TiTa2MoO6 [R3] / MACE-MPA-0 (machine-learned potential) (remark: doubtful: it relaxed to a cell whose proportions differ from the given one's by over 8%) / elastic stiffness c11 226.7 GPa / elastic stiffness c12 203.6 GPa / elastic stiffness c13 172.9 GPa / elastic stiffness c33 185.8 GPa / elastic stiffness c44 20.43 GPa